Computed values

At the r²SCAN+rVV10 level, PdSiSeS2 (C2/m) (remark: without LO-TO splitting) shows a highest optical phonon frequency at Γ of 556 cm^-1.
At the r2SCAN level, MgZnS2 (P-4m2) (T/K = 600) shows an upper cut-off frequency enclosing 50% of the integrated spectral thermal conductivity κ(ω) for 100 nm grains of 79 cm^-1 and an upper cut-off frequency enclosing 90% of the integrated spectral thermal conductivity κ(ω) for 100 nm grains of 154 cm^-1.
At the r²SCAN + SOC level, n-type carriers in V2O5 (C2/m) shows a maximum power factor divided by relaxation time at 300 K of 8.9 ×10¹⁰ W/(m K² s), a maximum power factor divided by relaxation time at 600 K of 16 ×10¹⁰ W/(m K² s) and a maximum power factor divided by relaxation time at 900 K of 19 ×10¹⁰ W/(m K² s).
According to r²SCAN and r²SCAN+rVV10, MgAs2Se4 (R-3m) has an optical permittivity ε_opt of 15.6, an ionic contribution to the dielectric constant of 105, a refractive index of 3.94, an optical birefringence of 1.073, an electronic zero-frequency reflectivity R(0) of 0.355 and an electronic part of the polarisability (αel) of 31.2 Å³ per formula unit.
According to HSE06 + SOC, BiGaSe3 (Ama2) has an intrinsic σ/τ along the a axis at 900 K of 0.00095 ×10¹⁸ per Ω m s, an undoped conductivity σ along lattice vector b divided by scattering time τ at 900 K of 0.00074 ×10¹⁸ per Ω m s and a ratio of c-axis electrical conductivity to relaxation time at 900 K without doping of 0.00027 ×10¹⁸ per Ω m s.
According to r²SCAN+rVV10, anti-CdCl2-type Y2C (T/K = 600) has a κ_lat of 7.9 W/(m·K), a lattice thermal conductivity κl in the absence of isotopic disorder of 7.9 W/(m·K), a lattice thermal conductivity of a polycrystal with 100 nm grains of 5.5 W/(m·K), a lattice thermal diffusivity of 4.5 mm²/s, a heat capacity at constant volume (Cv) of 1.75 MJ/(m³ K) and an anharmonic phonon line width in % of frequency (heat-capacity-weighted average) of 4.8.
At the r2SCAN level, CaMgO2 (Pmmn) shows an energy above the convex hull of 95 meV atom⁻¹, a cohesive energy (E_coh) of 5.37 eV per atom and a theoretical density of 3.46 g/cm^3.
At the r2SCAN level, CaZrRuO6 (P-31c) shows an average frequency weighted by the Ca partial VDOS of 191 cm^-1, an average frequency weighted by the Zr partial VDOS of 158 cm^-1, an average frequency weighted by the Ru partial VDOS of 253 cm^-1 and an average frequency weighted by the O partial VDOS of 407 cm^-1.
According to r2SCAN, Nb4B3C2 (Cmcm) has a F_vib including zero-point energy at 50 K of 79 meV atom⁻¹, a F_vib including zero-point energy at 100 K of 78 meV atom⁻¹, a F_vib including zero-point energy at 200 K of 72 meV atom⁻¹, a F_vib including zero-point energy at 298 K of 60 meV atom⁻¹, a F_vib including zero-point energy at 600 K of -12 meV atom⁻¹ and a F_vib including zero-point energy at 1000 K of -161 meV atom⁻¹.
At the r2SCAN level, Sr3MgIr2O9 (P-3m1) shows a bandgap calculated with spin–orbit coupling (SOC) of 0.00 eV.
According to HSE06, C6H4Cl2N2NiS (Pmma) has an optical permittivity ε_opt of 3.37, a refractive index of 1.84, an optical birefringence of 0.267, an electronic zero-frequency reflectivity R(0) of 0.087 and an electronic part of the polarisability (αel) of 20.4 Å³ per formula unit.
At the r²SCAN + SOC level, BaAu2SnSeS3 (P1) (remark: The undoped crystal's own electrons and holes change the coefficient by 10 μV/K or more up to 10¹⁸ per cm³ at 900 K, and the second set's often at heavier doping and lower temperature too. Those values hang on the gap, and on giving electrons and holes the same relaxation time. r2SCAN usually makes a gap too narrow. HSE06 gives these bands a gap of 1.42 eV) shows a S (undoped, τ ∝ 1/DOS, 600 K) of -399 uV/K and a S (undoped, τ ∝ 1/DOS, 900 K) of -163 uV/K.
According to r2SCAN, LaMgCuP2 (P3m1) (T/K = 300) has a median group speed of heat-carrying modes in the direction of poorest heat conduction of 1.8 km/s and a median lifetime of heat-carrying phonons along the direction of lowest thermal conductivity of 6.3 ps.
According to r²SCAN+U, CaMn(BO3)2 (R-3) has a square root of the c-axis mean-square displacement (MSD) of O at 298 K of 0.090 Å and an rms displacement of O perpendicular to c at 298 K of 0.070 Å.
According to r²SCAN + SOC, p-type conduction in BiO(NO3) (Aem2) (remark: The holes are so heavy that they may hop rather than move in bands, which the calculation assumes) has a maximum power factor divided by relaxation time at 300 K of 21 ×10¹⁰ W/(m K² s), a maximum power factor divided by relaxation time at 600 K of 25 ×10¹⁰ W/(m K² s) and a maximum power factor divided by relaxation time at 900 K of 25 ×10¹⁰ W/(m K² s).
According to r²SCAN+rVV10, InAlSe3 (Cmc21) has a mean In on-site force constant of 109 N/m, a mean Al on-site force constant of 166 N/m and a mean Se on-site force constant of 119 N/m.